Calculated properties

single Hf_Al defect in the first atomic layer of RuAl(110) (Al/Ru termination) / BEEF-vdW on rescaled rev-vdW-DF2 geometries (remark: the same calculation in rev-vdW-DF2 missed its lab check on pure metals) / substitution energy (Hf taken from solid Hf, Al returned to solid Al): -0.46 eV / segregation energy (from the like site 4.2 Å deep, negative if this site is favored): -0.12 eV
atomic H adsorbed on Si-terminated C54-TiSi2(111) precovered with 17.6 H per nm², 1.36 nm² surface supercell / rev-vdW-DF2 (remark: the surface itself rearranges; the layer has a lower arrangement that the search missed; the search may have missed a lower arrangement of the layer; may include a further rebuilding of the surface) / net Bader charge on the adsorbate: -0.61 e / work function change on adsorption: 0.01 eV / highest harmonic wavenumber of the adsorbate: 1342 cm-1
Si–O bond cleavage by aqueous H2F3⁻ in the low-k organosilicate cluster model Si(OSiH3)(CH3)2-OSiH3, 3 additional explicit waters, etchant concentration 1 mol/L, associative mechanism, alternative to the lowest-energy path located / r2SCAN-D4/SMD//B3LYP-D4 (remark: this method missed its lab check) / Gibbs energy barrier at 25 °C (largest rise from the reactants or any minimum reached first): 72.0 kJ/mol
reaction Hf(CH3)(NH2)Cp2* → Hf(NH2)Cp2* + CH3* on Hf/N-terminated HfN(100) / r2SCAN+rVV10//rev-vdW-DF2 (remark: this method puts whole depositions too far uphill) / reaction energy (each species adsorbed separately): -0.44 eV
Ta at the Σ17 [001] (530) STGB in Mo (bcc), areal solute density 1.15 atoms/nm² / DFT-PBEsol (remark: the same calculation in r2SCAN missed its lab check) / segregation energy from its most stable site in bulk Mo (negative if bound) (most stable site): -0.08 eV
reaction Co(Me-amd)2* → Co(Me-amd)* + Me-amd* on Co/Si-terminated CoSi2(110), Me-amd: N,N'-dimethylacetamidinate / RPBE//rev-vdW-DF2 (remark: DFT didn't follow the whole path) / activation barrier from the adsorbed reactant: 0.63 eV / energy of the transition state relative to the gas-phase reactant: 0.12 eV
Ga2O3 in the amorphous state, O atom (of a hydroxyl; neighbours Ga at 1.82 Å (which has 4 O), Ga at 2.04 Å (4 O); H at 0.979 Å; 0.98 Å from the defect) at interstitial H (charge -1; as a hydroxyl; nearest metals Ga at 2.4 Å, Ga at 2.6 Å, Ga at 3.0 Å, Ga at 3.4 Å and Ga at 3.4 Å) / HSE06 on r2SCAN geometries (remark: such values missed their lab check; a learned potential made the glass; metals trap two of the electrons; includes a lasting rearrangement of the glass; the sign means little, as η is near 1) / quadrupole coupling C_Q of ¹⁷O: 7.55 MHz / field-gradient asymmetry η: 0.89
gaseous CoCp(CO)(NMe3), name: carbonyl(cyclopentadienyl)(trimethylamine)cobalt / ωB97X-D3(BJ) (remark: a ground state's spin is unsure) / Hirshfeld spin population on the carbonyl ligand: -0.08 / Hirshfeld spin population on the trimethylamine ligand: 0.06
In-Ga-Zn oxide (amorphous, 1:3:2 metal atomic ratio), O atom (bonded to 1 In and 2 Ga; 3.03 Å from the defect) at an O vacancy with one H 2.5 Å away (charge -1; as H on metal; the missing O was bonded to 2 In, 1 Ga and 1 Zn; the metals nearest to the vacant site are In at 1.8 Å, In at 1.9 Å, Ga at 2.3 Å, Zn at 2.5 Å and Zn at 3.7 Å) / DFT-r2SCAN (remark: such values missed their lab check; a learned potential made the glass; metals trap two of the electrons, and in HSE06 such forms are almost never as stable as charge +1) / quadrupole coupling C_Q of ¹⁷O: 5.66 MHz / field-gradient asymmetry η: 0.35
hydrogen interstitial near the heterointerface of an amorphous La2O3 film on amorphous SiO2, 3.5 Å from interface 2 in a-SiO2, bonded to 1 O for q = +1 and to 1 Si for q = -1, EF at the VBM of a-La2O3, relative to H2 molecules / DFT-HSE06 (remark: one site in one model; its depth differs with its charge; not checked against measurements) / formation energy (charge -1): 4.02 eV
otherwise hydrogen-terminated diamond(111), reaction H(g) + F* → HF(g) (abstraction by a radical) at a surface C atom, next to an H-covered C atom, in-plane cell area 0.88 nm² / transition-state theory on rev-vdW-DF2//r2SCAN+rVV10 (remark: r2SCAN+rVV10 missed its lab check on barriers) / log10 of the rate of crossing the barrier in s⁻¹ (from the gas at 1 Torr, per free site, 700 °C): 3.4 / log10 of the rate of crossing the barrier in s⁻¹ (from the gas at 1 Torr, per free site, 900 °C): 3.8 / log10 of the rate of crossing the barrier in s⁻¹ (from the gas at 1 Torr, per free site, 1100 °C): 4.2
rhombohedral perovskite LaAlO3, vacancy–hydrogen defect pair (v_La–H_i), charge -2, C2 symmetry, local vibrational mode: the highest of 2, mainly a stretch of O-H / RPBE at r2SCAN's lattice / harmonic wavenumber: 3632 cm-1